First-principles data

An O atom (neighbours In at 2.06 Å (which has 5 O), In at 2.10 Å (5 O), In at 2.12 Å (5 O), Zn at 2.23 Å (5 O)) in underdense amorphous InGaZnO4 of density 5.53 g/cm³ (quenched structure 4, no defects, broadening of 1 eV, energy axis shifted so the ZnO peak matches experiment) was studied in LAK with a full core hole on r²SCAN geometries (remark: not checked against measurements; a learned potential made the glass), where its O K-edge XANES peak height (absolute cross section, peak 1 of 4) equals 1.03 Mb, its absolute height of the 2nd of 4 peaks in the oxygen K-edge absorption spectrum equals 0.79 Mb, its maximum cross-section of the 3rd of 4 peaks in the O K-edge absorption spectrum equals 0.61 Mb and its σ_peak (O K-edge, peak 4 of 4) equals 0.47 Mb. C on N's site next to O on N's site in β-Si3N4 (space group P63/m) (charge 0, on the N site with 3 Si at 1.73 to 1.74 Å and the N site with 3 Si at 1.73 Å, atom: Si with 1 C at 1.71 Å, 2 N at 1.73 Å and 1 O at 1.86 Å, 1.7 Å from the defect) was studied in PBEsol ΔSCF on r²SCAN geometries (remark: such values missed their lab check; the frozen core may make Si's shifts 10 to 20% too large), where its EB(Si 2p) − EB(Si 2p, perfect crystal) equals -0.27 eV. Within ωB97M-V//r²SCAN+rVV10, Si(OEt)4 adsorbed on α-cristobalite SiO2(101) with 4.9 Si-CH3 per nm² (not dissociated, surface concentration 0.61E14 cm-2) (remark: not checked against measurements) is found to have a binding energy to the surface (negative if bound) of -0.70 eV. The reaction [C5H4N]* + Hf(NMe2)4 → NMe2* + [C5H4N]Hf(NMe2)3* (Hf(NMe2)4 = tetrakis(dimethylamido)hafnium) at a full inhibitor layer of pyridine (bound by pyridine → C5H4N* + ½ H2; 4.7 per nm²), less one molecule per cell, on pristine Cu(111) (at a gas pressure of 10 Pa, in a 1.48 nm² simulation cell) was studied in transition-state theory on r²SCAN+rVV10 (remark: not checked against measurements; from a constrained structure, not a true saddle; with estimated vibrations), where its log10 of the prefactor of the reaction from the adsorbed state in s⁻¹ at 250 °C equals 9.9 and its log10 of the rate constant from the adsorbed state in s⁻¹ at 250 °C equals -12.0. Within harmonic transition-state theory on r²SCAN+rVV10//rev-vdW-DF2, CH3OH(ads) → CH3O(ads) + H(ads) on Si-terminated C54-phase TiSi2(111) (remark: the same calculation in rev-vdW-DF2 missed its lab check on barriers) is found to have a 200 °C forward rate constant, log10(k/s⁻¹) of 9.0, a 300 °C forward rate constant, log10(k/s⁻¹) of 9.7, a 400 °C forward rate constant, log10(k/s⁻¹) of 10.2, a log₁₀(k_−1/s⁻¹), reverse step, per site with θ = 1 for each reacting adsorbate, T = 300 °C of 1.7 and a log10 of the reaction probability per gas-surface collision at 300 °C of -2.3. Within r²SCAN-D4/SMD//B3LYP-D4, aqueous hydrolysis of the silicon–nitrogen bond by H2O in silicon nitride modeled as the Si(NH2)2F-NHSiH3 cluster (model with 2 extra explicit waters, reacting associatively in pure water) (remark: this method missed its lab check) is found to have a ΔG of the reactant complex vs. separated reactants (25 °C) of 10.3 kJ mol⁻¹, a free energy of the Si–O bond-forming transition state TS1 relative to the isolated reactants at 25 °C of 34.8 kJ mol⁻¹, a relative free energy ΔG of the adduct IM1 at 25 °C (separated reactants taken as zero) of 31.6 kJ mol⁻¹, a ΔG‡ of TS2 (3 H transfers) measured from the separated reactants at 25 °C of 42.5 kJ mol⁻¹, a G_rel of intermediate 2 (adduct, 25 °C, reference: reactants at infinite separation) of -35.6 kJ mol⁻¹ and a Gibbs free energy of the third intermediate (adduct) relative to the separated reactants at 25 °C of 16.6 kJ mol⁻¹. The reaction H(g) → H(surface) on H-terminated Si(110) (one H per top Si atom) with 4.8 H per nm² additionally adsorbed (lateral cell area of 1.25 nm²) was studied in RPBE//r²SCAN+rVV10 (remark: r2SCAN+rVV10 missed its lab check on metals; a rebuilt layer, which a real surface needn't reach), where its average ΔE of reaction over the coverage range from zero to the present coverage equals -2.16 eV. Within DFT-HSE06, an O atom (bonded to 2 Si at 1.56 to 1.68 Å with an angle of 140°; 1.6 Å from the defect's centre; 2.9 Å into the amorphous SiO2 from the interface) at a Si dangling bond (backed by three O) (charge +1; 3.3 Å into the amorphous SiO2 from the interface) in a stack of SiO2 on Si(001) (model 3) (remark: one small model of the interface) is found to have an IAO atomic charge of oxygen in the electronic ground state of -0.88 e. Within r²SCAN + T-matrix and Boltzmann transport, a W substitutional on Hf (W_{Hf}) in monoclinic hafnium oxide (1E20 defects/cm3, charge +2 each, free-carrier scattering off, lattice constants a < b < c) (remark: this method missed its lab check on dopants that give free carriers; the defect's scattering is probably a little low; the change in the bonds probably reaches beyond the atoms calculated; the host's anharmonic force constants fit less well than usual) is found to have an a-axis phonon thermal conductivity at 300 K of 12.2 W/mK, a κL along b at 300 K of 13.5 W/mK and a κph (⊥ ab, T = 300 K) of 10.4 W/mK. Mn substituting for Al at the Σ3 (112)[1-10] symmetric tilt grain boundary in CsCl-type RuAl (2.29 solute atoms per nm²) was studied in PBEsol + Landauer transport (remark: the same calculation in r2SCAN missed its lab check on pure metals' clean boundaries; what a magnetic solute adds depends strongly on the functional; the functionals differ on the solute's moment; may not be converged), where its increase in resistance-area product over the clean boundary equals 0.29 fΩ m², its specific resistance (resistance × area) equals 0.912 fΩ m², its average reflection probability R equals 55.5 % and its area-normalised Landauer conductance, G/A equals 0.6087 ×10¹⁵ S/m². The reaction Si-O + H2O → Si-OH + H-O of one molecule with one Si-O bond in OSG (SiCOH) with one methyl group per three Si atoms (modeled as Si30C10O55H30) (one 1.63 Å bond chosen for a low-energy final state, first coordination shell 3 O + 1 C around the attacked Si and 2 Si around the leaving O, whose bond angle is 151°) was studied in r²SCAN+rVV10 (remark: this method missed its lab check on reaction energies; the glass is a bond-switching model), where its energy change on reaction, starting from the free gas and the gas-free glass (negative when favoured) equals -0.76 eV. Within PBEsol ΔSCF on r²SCAN+rVV10 geometries, an F atom (bonded to C; one of 4 alike) of intact adsorbed hexafluorobutadiene on clean TiN(100) slab (surface coverage 0.86 nm⁻²) (remark: its lab check passed, but had no case like this; partly dissociated, with a bond stretched by over 18%; at best metastable, as a reacted form is lower) is found to have an EB(F 1s) (EF = 0, calibrated to one experimental line) of 686.79 eV. An O atom (bonded to 1 Ga and 3 Zn at 1.83 to 2.11 Å) in amorphous indium gallium zinc oxide with an atomic ratio of In:Ga:Zn = 3:1:2 (no defects, quench #7) was studied in DFT-r2SCAN (remark: such values missed their lab check; a learned potential made the glass), where its ¹⁷O C_Q equals 1.81 MHz and its asymmetry parameter η of the electric field gradient tensor equals 0.84. An O atom (bonded to O, and to Al and Ni of the surface; one of 2 alike) of intact adsorbed O3 on clean NiAl(110) slab (surface coverage 1.08 nm⁻²) was studied in r²SCAN ΔSCF on r²SCAN+rVV10 geometries (remark: its lab check passed, but had no case like this; at best metastable, as a reacted form is lower), where its EB(O 1s) (EF = 0, calibrated to one experimental line) equals 531.45 eV. Within PBE0-D3(BJ)//ωB97X-D3(BJ), the gas-phase reaction e + SiF2(OH) → OH⁺ + SiF2 + 2e (remark: not checked against measurements) is found to have a thermochemical onset at 0 K of 16.41 eV. Within transition-state theory on r²SCAN+rVV10, a lone Cu adatom on a single pseudomorphic Cu layer supported on Ta(110) (remark: not checked against measurements; the search for paths was incomplete; the adatom is metastable, as it's lower once it enters or rearranges the surface; a saddle lies slightly off the traced path; the adatom is partly embedded, or the surface buckles under it; the added element's arrangement is assumed; the prefactor is assumed, and may be tenfold off; only a scale, as the barrier is under 3 kT) is found to have a hopping rate per path in the easiest direction at 250 °C of 1.1e+12 s⁻¹ and a hopping rate per path in the easiest direction at 400 °C of 2.3e+12 s⁻¹. Within DFT-r2SCAN, a S antisite on the Zn site (S_{Zn}) in sphalerite (zinc sulfide) (charge -1, C1 symmetry, atom: the defect's S, with 1 S as neighbours) (remark: may depend on the cell's size and k-points) is found to have a single-atom spring constant k_max along the stiffest direction with all other atoms clamped of 12.4 eV/Å², an on-site force constant along the intermediate principal axis (all other atoms fixed) of 3.66 eV/Å² and a self-force constant along the softest principal axis with the rest of the lattice frozen of 1.03 eV/Å². Within DFT (LDA), polar Pca2₁ orthorhombic Hf0.5Zr0.5O2 ((011) film, in-plane biaxial strain -3%, a single quasi-random Hf16Zr16O64 configuration) (remark: not checked against measurements) is found to have an average low-frequency dielectric constant at constant strain of 22.3, an ε⊥ (static, normal to the film plane, fixed strain) of 23.7, an ε∞ (mean) of 5.35, an εaa(0) at fixed strain, a being the long axis of 18.6, a strain-clamped static dielectric constant εbb of 24.4 and a static dielectric tensor component ε33 at fixed strain, with 3 along the polar axis c of 24.0. Within r²SCAN with semicore states, an O atom (bonded to 3 In and 1 Ga at 2.11 to 2.22 Å) in a-InGaO (In:Ga = 2:1) (no defects, quench #2) (remark: such values missed their lab check; a learned potential made the glass) is found to have a ¹⁷O C_Q of -1.96 MHz. Within DFT-PBEsol, Rh self-diffusion along the Σ5 (001) twist grain boundary in fcc Rh (remark: the same calculation in r2SCAN missed its lab check) is found to have an energy of formation of a Rh vacancy of 1.42 eV. Within B2GP-PLYP-D3(BJ)//ωB97X-D3(BJ), the dissociative attachment process e + NHCl2 → Cl⁻ + NHCl in the gas phase (remark: not checked against measurements) is found to have a thermochemical onset at 0 K of -1.61 eV. Within ωB97X-D3(BJ), gaseous AsH2Cl (name: chloroarsine) is found to have an As partial atomic charge (Hirshfeld) of 0.19 e, a Hirshfeld atomic charge of each H of -0.01 e and a Cl partial atomic charge (Hirshfeld) of -0.17 e. SiH4 adsorbed on Mo(110) precovered with 1.7 (CH3)3CN per nm² (1.75 nm² cell) was studied in r²SCAN+rVV10//rev-vdW-DF2 (remark: the same calculation in rev-vdW-DF2 missed its lab check on clean surfaces; an adsorbed state may be short-lived; it may split as it lands), where its ΔE_ads (negative for stable adsorption) equals -2.92 eV. Within unimolecular rate theory on PBE0-D3(BJ), gaseous Al(dmap)I2 (10 Pa in 100 Pa of N2, dmap: 1-dimethylamino-2-propoxide) (remark: the same calculation in ωB97M-V missed its lab check on main-group rates) is found to have a log10(total rate constant/s⁻¹) for single-step unimolecular thermal decomposition at 100 °C of -22.2, a log10(total rate constant/s⁻¹) for single-step unimolecular thermal decomposition at 200 °C of -14.1, a log10(total rate constant/s⁻¹) for single-step unimolecular thermal decomposition at 300 °C of -8.4, a log10(total rate constant/s⁻¹) for single-step unimolecular thermal decomposition at 400 °C of -4.2 and a temperature for a total one-step unimolecular decomposition rate of 0.01 s⁻¹ of 470 °C.